First-principles data

| Compound | Symmetry | Case | Functional | Remark | Result |
|---|---|---|---|---|---|
| In-Ga-Zn oxide (amorphous, 3:1:1 metal atomic ratio) | - | O atom (neighbours Ga at 1.83 Å (which has 4 O), Zn at 1.86 Å (4 O), In at 2.04 Å (5 O); 3.11 Å from the defect) at an O vacancy (charge 0; the missing O was bonded to 1 In and 3 Zn; nearest metals In at 1.2 Å, Zn at 2.0 Å, Zn at 2.4 Å, Zn at 2.8 Å and Zn at 3.3 Å) | LAK ΔSCF on r2SCAN geometries | not checked against measurements; a learned potential made the glass | E_B(O 1s) − ⟨E_B(O 1s, defect-free film)⟩ -0.07 eV |
| film of ZrO2 on SiO2-covered Si(001) | - | O atom (bonded to 2 Si at 1.63 Å with an angle of 135°; 2.9 Å into the amorphous SiO2 from the Si/SiO2 interface at the channel's upper face) in a stack | r2SCAN ΔSCF on HSE06 geometries | atoms' shifts narrowly missed their lab check; one small model of the interface | shift in oxygen 1s binding energy from the average for atoms inside the amorphous SiO2 layer atop the channel 0.01 eV |
| Si4O5N2/Si(001) interface | - | O atom (bonded to 2 Si at 1.63 to 1.65 Å with an angle of 121°; 5.3 Å from the defect's centre; 1.9 Å into the Si from the interface) at interstitial H (charge -1; 0.7 Å into the Si from the interface) in a stack | HSE06 ΔSCF | atoms' shifts narrowly missed their lab check; one small model of the interface; includes this model's interface dipole | O 1s BE shift (reference: mean peak position inside the amorphous Si4O5N2, defect absent) -1.64 eV |
| a-HfO2 on a-Al2O3 | - | O atom (bonded to 1 Al at 1.74 Å and 2 Hf at 1.99 to 2.76 Å; 3.2 Å from the defect's centre; 1.3 Å into the amorphous Al2O3 from the interface) at an O vacancy (charge -2; 0.5 Å into the amorphous Al2O3 from the interface) in a stack | r2SCAN ΔSCF on HSE06 geometries | atoms' shifts narrowly missed their lab check; one small model of the interface; the band offset between the layers probably has the wrong sign | O 1s BE shift (reference: mean peak position inside the amorphous HfO2, defect absent) -0.31 eV |
| amorphous InGaZnO4 | - | O atom (neighbours Ga at 2.05 Å (which has 6 O), Zn at 2.05 Å (5 O), Ga at 2.09 Å (4 O), In at 2.15 Å (5 O); 2.85 Å from the defect) at an O vacancy (charge 0; the missing O was bonded to 2 Ga and 1 Zn; nearest metals Ga at 1.6 Å, Zn at 1.6 Å, Ga at 1.7 Å, Zn at 3.1 Å and In at 3.3 Å) | HSE06 ΔSCF on r2SCAN geometries | not checked against measurements; a learned potential made the glass | E_B(O 1s) − ⟨E_B(O 1s, defect-free film)⟩ -0.21 eV |
| SiO2 (amorphous, 4.1 surface OH per nm²) | - | O atom (bonded to O and Si of the surface) of adsorbed atomic O, surface coverage 0.69 nm⁻² | PBEsol ΔSCF on r2SCAN+rVV10 geometries | not checked against measurements; one small patch, and a learned potential made the glass; the surface is metastable, as it has a lower form; a bond of the surface opens; less sure, as electrons probably drifted into a level that the hole pulls down | O 1s binding energy shift relative to O bonded to 2 H in gas-phase H2O -0.60 eV |
| SiO2/Si3N4 stack | - | O atom (bonded to 2 Si at 1.65 to 1.67 Å with an angle of 140°; 2.4 Å from the defect's centre; 2.7 Å into the amorphous SiO2 from the interface) at an O vacancy (charge 0; 4.0 Å into the amorphous SiO2 from the interface) in a stack | HSE06 ΔSCF | atoms' shifts narrowly missed their lab check; one small model of the interface | O 1s BE shift (reference: mean peak position inside the amorphous SiO2, defect absent) -0.22 eV |
| a-Al2O3 on a-InGaZnO4 | - | O atom (bonded to 1 Ga at 1.91 Å, 2 Zn at 2.02 to 2.27 Å and 1 In at 2.25 Å; 2.4 Å from the defect's centre; 5.1 Å into the amorphous InGaZnO4 from the interface) at an O vacancy (charge 0; 6.4 Å into the amorphous InGaZnO4 from the interface) in a stack | PBEsol ΔSCF on HSE06 geometries | atoms' shifts narrowly missed their lab check; one small model of the interface | O 1s BE shift vs. the same atom without the defect 0.65 eV; contribution of initial-state effects to the oxygen 1s XPS shift compared with the same atom without the defect 0.93 eV; screening part of the defect-induced O 1s core-level shift (same atom, with vs. without the defect) -0.28 eV |
| wurtzite ZnO | P63mc | Au on Zn's site, charge +1, atom: O with 3 Zn at 2.00 to 2.08 Å and 1 Au at 2.06 Å, 2.1 Å from the defect | r2SCAN ΔSCF | such values missed their lab check | O 1s XPS chemical shift relative to the defect-free host 0.77 eV; initial-state O 1s binding-energy shift with respect to the pristine crystal 1.29 eV; final-state contribution to the O 1s core-level shift relative to the perfect crystal -0.52 eV |
| bare CoSi2(111), ending in a Si-Co-Si trilayer | - | O atom (bonded to C, and to Si of the surface; accepting an H bond from O) of intact adsorbed hexafluoroacetylacetone (enol), coverage 0.91 per nm² | PBEsol ΔSCF on r2SCAN+rVV10 geometries | not checked against measurements | core-level O 1s binding-energy shift (relative to O bonded to C in gaseous Hhfac, after adding the adsorbate-free surface's work function) -2.16 eV |
| amorphous In-Ga-Zn oxide (In:Ga:Zn = 1:1:4) | - | O atom (of a hydroxyl; neighbours Zn at 2.03 Å (which has 4 O), Zn at 2.05 Å (4 O), Zn at 2.10 Å (4 O); H at 1.003 Å; 1.0 Å from the defect) at interstitial H (charge -1; as a hydroxyl; nearest metals Zn at 2.5 Å, Zn at 2.5 Å, Zn at 2.5 Å, Zn at 2.6 Å and Zn at 3.1 Å) | HSE06 ΔSCF on r2SCAN geometries | a learned potential made the glass; metals trap two of the electrons, and in HSE06 such forms are almost never as stable as charge +1; without the cell's charged background, about 0.2 eV higher per unit of positive charge | E_B(O 1s) − ⟨E_B(O 1s, defect-free film)⟩ 1.46 eV |
| TaN(001)/m-HfO2(001)/TaN(001) stack | - | O atom (bonded to 2 Hf at 1.98 to 2.19 Å and 1 Ta at 2.09 Å; 3.0 Å from the defect's centre; 2.0 Å into the monoclinic HfO2(001) from the electrode's outer plane) at O on N's site (in the electrode's outer plane) in a stack | PBEsol ΔSCF on r2SCAN geometries | atoms' shifts narrowly missed their lab check; one small model of the interface; the stack has a lower, rebuilt form; the shift's zero is unsure by a few tenths of an eV | O 1s XPS chemical shift relative to the average binding energy 3–5.5 Å from the metal electrode in defect-free monoclinic HfO2(001) -0.18 eV; initial-state contribution to the O 1s core-level shift relative to the average line 3 to 5.5 Å from the metal in defect-free monoclinic HfO2(001) -0.10 eV; final-state contribution to the O 1s core-level shift relative to the average line 3 to 5.5 Å from the metal in defect-free monoclinic HfO2(001) -0.08 eV |
| amorphous HfO2 on amorphous SiO2 | - | O atom (bonded to 3 Hf at 2.08 to 2.13 Å; 2.1 Å from the defect's centre; 5.2 Å into the amorphous HfO2 from the interface) at an O vacancy (charge +2; 5.5 Å into the amorphous HfO2 from the interface) in a stack | r2SCAN ΔSCF on HSE06 geometries | atoms' shifts narrowly missed their lab check; one small model of the interface | O 1s BE shift (reference: mean peak position inside the amorphous HfO2, defect absent) 0.40 eV |
| In-Ga-Zn oxide (amorphous, 2:3:1 metal atomic ratio) | - | O atom (of a hydroxyl; neighbours Ga at 1.90 Å (which has 4 O), Ga at 1.98 Å (3 O); H at 1.003 Å; 1.0 Å from the defect) at interstitial H (charge -1; as a hydroxyl; nearest metals Ga at 2.5 Å, Ga at 2.7 Å, In at 2.8 Å, In at 3.0 Å and Ga at 3.2 Å) | HSE06 ΔSCF on r2SCAN geometries | a learned potential made the glass; it may ionize in a larger cell; metals trap two of the electrons, and in HSE06 such forms are almost never as stable as charge +1; without the cell's charged background, about 0.2 eV higher per unit of positive charge | E_B(O 1s) − ⟨E_B(O 1s, defect-free film)⟩ 0.70 eV |
| bare α-Al2O3(0001) | - | O atom (bonded to C, and to Al of the surface; one of 2 alike) of intact adsorbed CoCp(CO)2, coverage 0.73 per nm² | r2SCAN ΔSCF on r2SCAN+rVV10 geometries | not checked against measurements; less sure, as electrons probably drifted into a level that the hole pulls down | core-level O 1s binding-energy shift (relative to O bonded to C in gaseous CoCp(CO)2) 0.80 eV; final-state (screening) part of the O 1s shift (relative to O bonded to C in gaseous CoCp(CO)2) -0.91 eV |
| a-In-Zn-O (cation ratio In:Zn = 1:1) | - | O atom (of those within 4 Å) whose 1s level changes most at an O vacancy (charge 0) | LAK ΔSCF on r2SCAN geometries | not checked against measurements; a learned potential made the glass; some sites may ionize in a larger cell; some sites aren't minima in HSE06; some sites include a lasting rearrangement of the glass | O 1s BE shift vs. the defect-free film's O mean (average of 15 sites) -0.03 eV; O 1s core-level binding energy shift relative to the O average in the defect-free film (minimum over 15 sites) -0.52 eV; O 1s core-level binding energy shift relative to the O average in the defect-free film (maximum over 15 sites) 0.67 eV; site-to-site variation (1σ) in the O 1s core-level shift across 15 sites 0.33 eV; average O 1s binding energy of the 5 sites bonded to 2 In and 2 Zn minus the average for O in the defect-free film -0.02 eV; average O 1s binding energy of the 5 sites bonded to 1 In and 3 Zn minus the average for O in the defect-free film 0.15 eV |